Simulation summary

Task: estimate the MACE-MPA-0 (machine-learned potential) result for RbZnP in P-6m2 (remark: without LO-TO splitting).
Answer: top zone-centre optical mode 271 cm-1

Task: estimate the rVV10 result for Sn4S7Te in Pm.
Answer: density of states N(E) averaged over approximately E_F ± 0.4 eV 0.158 states/eV per atom

Task: estimate the AM05 result for Hf_Ca in CaPtAl in P4/nmm, #129 (1 out of 8) (remark: doubtful: it includes the strain energy of another functional's geometry).
Answer: substitution energy 0.68 eV

Q: What does r2SCAN meta-GGA give for the Ru4FeIr4(100) surface in I4/mmm, #139 (film 8.0 angstroms in thickness)?
A: The mean NN distance is 2.561 Å, the slab thickness between the outermost nuclei is 6.484 Å and the shortest interatomic distance d_min is 2.502 Å.

Q: What does DFT (PBEsol) give for the (10-10) surface of TaFeGe in P-62m (16.1 Å film)?
A: The density of states N(E) averaged over approximately E_F ± 0.2 eV is 0.705 states/eV per atom, the spin polarization near E_F is -12.34 % and the highest spin magnetic moment among all atomic sites is 2.360 μ_B.

Task: estimate the HSE06 hybrid DFT result for the (11-20) surface of CuAl3 in R-3m (5.6 Å film).
Answer: E_vac − E_F 4.27 eV

Task: estimate the HSE06 hybrid DFT result for Sc4RuZn in P4/mmm, #123.
Answer: calculated energy band gap 0.00 eV

Q: What does r2SCAN+SOC give for the (110) surface of Y5CuTe4 in I4/m (13.4 Å film)?
A: The calculated energy band gap is 0.00 eV.

Task: estimate the r2SCAN meta-GGA result for the Co5Ni(10-10) surface in P-62m, #189 (film 11.1 angstroms in thickness).
Answer: net magnetic moment μ 1.67 μ_B/atom

Task: estimate the DFT (PBEsol) result for the Ga3Al2P4Sb(100) surface in Imm2, #44 (film 7.9 angstroms in thickness).
Answer: E_vac − E_VBM 4.78 eV

Task: estimate the r2SCAN meta-GGA result for TaAg2Cu in P4/mmm, #123.
Answer: volume 15.9 A^3/atom

Q: What does HSE06 hybrid DFT give for the (101) surface of PtPd3Au2 in P4/mmm (13.6 Å film)?
A: The E_vac − E_F is 5.16 eV.

Q: What does r2SCAN meta-GGA give for the AuInBi(11-20) surface in P63mc, #186 (film 4.5 angstroms in thickness)?
A: The density of states N(E) averaged over approximately E_F ± 0.2 eV is 0.700 states/eV per atom.

Q: What does r2SCAN meta-GGA give for As_Sn in Pd7Sn in Fm-3m, #225 (1 out of 4)?
A: The lattice parameter along the a axis is 7.897 Å, the mean dopant-site bond length (CN = 12) is 2.766 Å and the ΔV/V (per-atom volumes) is -0.832 %.

Q: What does PET-MAD-S 1.6 (machine-learned potential) give for the HgZnSSe(110) surface in P2221, #17 (film 8.1 angstroms in thickness)?
A: The surface energy σ is 0.28 J/m^2.

Task: estimate the r2SCAN+D3(BJ)-ATM result for V_Hf⁰ (site 2 of 2) in Hf2InN in R3m, #160 (28 atoms/cell).
Answer: density of states N(E) averaged over approximately E_F ± 0.4 eV 0.339 states/eV per atom